[r²SCAN0] FrInO2 (space group I-42d): theoretical band gap E_g = 4.21 eV